According to DFT (r2SCAN), BaZrSi2O7 [P21/c] has a first moment of the normalized barium partial phonon density of states of 99 cm⁻¹, a first moment of the normalized zirconium partial phonon density of states of 229 cm⁻¹, a first moment of the normalized silicon partial phonon density of states of 593 cm⁻¹ and a first moment of the normalized oxygen partial phonon density of states of 481 cm⁻¹.

At the r2SCAN+U+rVV10 level, aluminum titanium chloride (Al2TiCl8) [C2/c, no. 15] shows a first moment of the normalized aluminum partial phonon density of states of 360 cm⁻¹, a first moment of the normalized titanium partial phonon density of states of 188 cm⁻¹ and a first moment of the normalized chlorine partial phonon density of states of 179 cm⁻¹.

At the DFT (r2SCAN) level, Ag3Ge5P6 [I-43m, no. 217] shows a first moment of the normalized silver partial phonon density of states of 87 cm⁻¹, a first moment of the normalized germanium partial phonon density of states of 178 cm⁻¹ and a first moment of the normalized phosphorus partial phonon density of states of 300 cm⁻¹.

At the r2SCAN+U level, Ba2NiO4 [I4/mmm] shows a mean phonon frequency of 244 cm⁻¹, a θD (from mean phonon frequency) of 468 K, a widest phononic band gap of 14 cm⁻¹, an energy of zero-point lattice vibrations of 45.4 meV per atom and a specific heat at constant volume at 298 K of 0.385 J/(g K).

In the lab, ZnSnAs2 (I-42d) shows a Debye temperature of 270 K (from elastic constants). At the r2SCAN+rVV10 level, zinc tin arsenide [R3m, no. 160] shows a mean phonon frequency of 154 cm⁻¹, a θD (from mean phonon frequency) of 296 K, a widest phononic band gap of 0 cm⁻¹, an energy of zero-point lattice vibrations of 28.7 meV per atom and a specific heat at constant volume at 298 K of 0.283 J/(g K).

At the DFT (r2SCAN) level, Rb2BiMoO4(PO4) [Ibca, no. 73] shows a first moment of the normalized rubidium partial phonon density of states of 77 cm⁻¹, a first moment of the normalized bismuth partial phonon density of states of 98 cm⁻¹, a first moment of the normalized molybdenum partial phonon density of states of 284 cm⁻¹, a first moment of the normalized phosphorus partial phonon density of states of 627 cm⁻¹ and a first moment of the normalized oxygen partial phonon density of states of 437 cm⁻¹.

According to DFT (r2SCAN), wurtzite-derived beryllium silicon nitride has a first moment of the normalized beryllium partial phonon density of states of 617 cm⁻¹, a first moment of the normalized silicon partial phonon density of states of 546 cm⁻¹ and a first moment of the normalized nitrogen partial phonon density of states of 682 cm⁻¹.

According to r2SCAN+rVV10, barium copper antimonide (BaCuSb) [P63/mmc, no. 194] has a first moment of the normalized barium partial phonon density of states of 84 cm⁻¹, a first moment of the normalized copper partial phonon density of states of 120 cm⁻¹ and a first moment of the normalized antimony partial phonon density of states of 112 cm⁻¹.

At the r2SCAN+U level, K2MnF5·H2O [P21/m, no. 11] shows a first moment of the normalized potassium partial phonon density of states of 121 cm⁻¹, a first moment of the normalized manganese partial phonon density of states of 307 cm⁻¹, a first moment of the normalized oxygen partial phonon density of states of 345 cm⁻¹, a first moment of the normalized hydrogen partial phonon density of states of 1714 cm⁻¹ and a first moment of the normalized fluorine partial phonon density of states of 264 cm⁻¹.

At the r2SCAN+U level, magnesium manganese oxide (MgMnO2) [R-3m, no. 166] shows a first moment of the normalized magnesium partial phonon density of states of 328 cm⁻¹, a first moment of the normalized manganese partial phonon density of states of 195 cm⁻¹ and a first moment of the normalized oxygen partial phonon density of states of 397 cm⁻¹.

According to DFT (r2SCAN), Y3ScO6 [Cmc21] has a first moment of the normalized yttrium partial phonon density of states of 192 cm⁻¹, a first moment of the normalized scandium partial phonon density of states of 306 cm⁻¹ and a first moment of the normalized oxygen partial phonon density of states of 403 cm⁻¹.

At the DFT (r2SCAN) level, bismuth tin oxide (Bi12SnO20) [I23, no. 197] shows a first moment of the normalized bismuth partial phonon density of states of 104 cm⁻¹, a first moment of the normalized tin partial phonon density of states of 188 cm⁻¹ and a first moment of the normalized oxygen partial phonon density of states of 361 cm⁻¹.

At the r2SCAN+U+rVV10 level, cesium vanadium bromide (Cs3V2Br9) [P63/mmc, no. 194] shows a first moment of the normalized cesium partial phonon density of states of 53 cm⁻¹, a first moment of the normalized vanadium partial phonon density of states of 218 cm⁻¹ and a first moment of the normalized bromine partial phonon density of states of 103 cm⁻¹.

At the r2SCAN+U level, CrVO3 [R-3] shows a first moment of the normalized chromium partial phonon density of states of 313 cm⁻¹, a first moment of the normalized vanadium partial phonon density of states of 297 cm⁻¹ and a first moment of the normalized oxygen partial phonon density of states of 471 cm⁻¹.

According to DFT (r2SCAN), ordered MgSn0.5Ge0.5N2 [Pmn21, no. 31] has a first moment of the normalized magnesium partial phonon density of states of 339 cm⁻¹, a first moment of the normalized tin partial phonon density of states of 188 cm⁻¹, a first moment of the normalized germanium partial phonon density of states of 273 cm⁻¹ and a first moment of the normalized nitrogen partial phonon density of states of 553 cm⁻¹.

At the DFT (r2SCAN) level, SrMnOSe [P21/m, no. 11] shows a first moment of the normalized strontium partial phonon density of states of 128 cm⁻¹, a first moment of the normalized manganese partial phonon density of states of 181 cm⁻¹, a first moment of the normalized oxygen partial phonon density of states of 384 cm⁻¹ and a first moment of the normalized selenium partial phonon density of states of 126 cm⁻¹.